Relaxed structures from a DFT study of the gas-phase abstraction MoHCp(CO)3 + NH2 → MoCp(CO)3 + NH3

They can include metastable forms and fragments. Learned potentials proposed many of the starting structures.

The reactants' complex (8 C, 8 H, 1 Mo, 1 N and 3 O atoms, doublet), relaxed in ωB97X-D3(BJ):
21
pbc="F F F"
Mo 0.16 -0.491 -0.529
C -1.659 0.947 -0.851
H -2.638 0.585 -1.162
C -0.599 1.343 -1.716
H -0.633 1.357 -2.805
C 0.499 1.766 -0.899
H 1.45 2.161 -1.255
C 0.108 1.627 0.464
H 0.705 1.865 1.344
C -1.221 1.123 0.492
H -1.793 0.912 1.394
C 1.434 -1.072 -1.947
O 2.168 -1.405 -2.763
C -0.81 -2.105 -1.148
O -1.412 -3.021 -1.485
C 1.603 -1.169 0.636
O 2.42 -1.534 1.358
H -0.384 -1.506 0.725
N 0.087 -0.049 3.364
H -0.515 -0.881 3.32
H 1.027 -0.454 3.462
